DFT results

Crystal & Symmetry & Theory & Elastic shear modulus [GPa] & Modulus of elasticity in tension [GPa] & Poisson's ratio ν & Theoretical density [g/cm3] & Bulk modulus [GPa] & Universal anisotropy index A^U \\
\hline
HoMoO4F & P21/c & r²SCAN & 42.5 & 111 & 0.31 & 5.94 & 95.8 & 0.13 \\